First-principles data

Crystal & Symmetry & System & Method & Result \\
\hline
NiCaAsN & P4/nmm & substitutional strontium on the calcium site, sublattice concentration 1/8 & r²SCAN & lattice parameter along the a axis 3.712 Å; unit-cell edge length c 8.675 Å; mean distance between the dopant and its 5 nearest neighbours 2.651 Å; relative change in volume per atom 1.234 % \\
NaGeP & P3m1 & - & r²SCAN & lattice parameter along the a axis 3.637 Å; unit-cell edge length c 5.686 Å \\
cubic MnCsCl$_{3}$ & - & substitutional bismuth on the manganese site, sublattice concentration 1/8 & r²SCAN & lattice parameter along the a axis 5.170 Å; mean distance between the dopant and its 6 nearest neighbours 2.770 Å; relative change in volume per atom 4.384 % \\
Y$_{8}$C$_{3}$NS$_{4}$ & R-3m & substitutional tellurium on the sulfur site (site 2 of 2), sublattice concentration 1/8 & r²SCAN & lattice parameter along the a axis 7.435 Å; unit-cell edge length c 19.16 Å; mean distance between the dopant and its 6 nearest neighbours 2.937 Å; relative change in volume per atom 2.413 % \\